Simulation summary

mTASK run on BaCdO2 (R-3m) finished: calculated smallest direct gap = 3.852 eV
DFT-HSE06 run on Hf2NbRh6Zn3 (Immm), -2.25% uniaxial strain along [010] finished: calculated band gap = 0.00 eV
r2SCAN+rVV10 run on TiNbNi2Zn2 (P-3m1, no. 164), uniaxial [1-100] strain of -2% finished: volume = 13.1 Å³/atom
optB88-vdW run on MgLi2SiTe4 (I-42m, no. 121) finished: formation energy = -0.66 eV/atom
DD-PBE0 run on PtO2 (P-3m1), on the lattice of NiO2 finished: calculated smallest direct gap = 3.023 eV
r2SCAN+SOC run on Co4NiPtGa6 (I4/mmm) finished: volume = 12.2 Å³/atom
HSEsol run on RhNi2Sn (P4/mmm, no. 123) finished: lowest optical phonon at the zone centre (negative if imaginary) = 136.6 cm⁻¹
DFT-r2SCAN run on NaCaAt3 (P6_3/mmc, no. 194), P = 3 GPa finished: volume = 40.7 Å³/atom
HSE12 run on L12 NbRh3, (110) biaxial strain, ε = -1.5% finished: density of states within about 0.2 eV of the Fermi level = 0.305 states/eV per atom, mean Fermi velocity = 7.677 10⁵ m/s, energy relative to the unstrained cell = 12.77 meV/atom, mean in-plane stress, positive in tension = -9.901 GPa
r2SCAN+SOC run on ZnRuAs (P4/nmm, no. 129) finished: density of states within about 0.2 eV of the Fermi level = 0.416 states/eV per atom
DFT-HSE06 run on CaPtGe (P63/mmc) (remark: doubtful: it includes the strain energy of another functional's geometry) finished: formation energy = -0.90 eV/atom
SOGGA run on Y3Rh2Ag (P4/mmm, no. 123) finished: lowest optical phonon at the zone centre (negative if imaginary) = 62.26 cm⁻¹
MS-PBEl run on SrBi2Al2O7 (R32) finished: formation energy = -2.19 eV/atom
GFN1-xTB (tight binding) run on ordered Sn0.25Si0.75 (P-4m2, no. 115), P = 1 GPa finished: volume = 23.8 Å³/atom
BEEF-vdW run on NbRh (P4/mmm), -0.8% biaxial strain in the (100) plane finished: density of states within about 0.2 eV of the Fermi level = 0.861 states/eV per atom, mean Fermi velocity = 5.796 10⁵ m/s, energy relative to the unstrained cell = 2.741 meV/atom, mean in-plane stress, positive in tension = -3.060 GPa
rVV10 run on TiTe2 (P63mc), +3% biaxial strain in the (0001) plane (remark: without LO-TO splitting) finished: highest zone-center phonon = 241 cm-1
mBEEF run on VIrNi (P63/mmc) finished: density of states within about 0.2 eV of the Fermi level = 0.978 states/eV per atom
DFT-PBEsol run on Cs2CaMgAs2 (P-4m2, no. 115) finished: volume = 32.7 Å³/atom
DD-r2SCANH run on ordered MgSn0.5Ge0.5N2 (Pc, no. 7) finished: calculated band gap = 3.67 eV
rVV10 run on ordered Sn0.5Ge0.5Se2 (C2/m, no. 12), (100) biaxial strain, ε = -0.75% finished: volume = 25.1 Å³/atom
DFT (LDA) run on Ti2VSi3 (Amm2, no. 38), P = 8 GPa finished: density of states within about 0.2 eV of the Fermi level = 0.626 states/eV per atom
DFT-PBEsol run on In2SnS (R-3m, no. 166) finished: formation energy = -0.19 eV/atom
DFT-HSE06 run on GeSb2Se2Te2 (R-3m), +2% biaxial strain in the (10-10) plane finished: volume = 27.6 Å³/atom
MS-PBEl run on CaCu2Si2N (I4/mmm, no. 139) finished: density of states within about 0.2 eV of the Fermi level = 0.267 states/eV per atom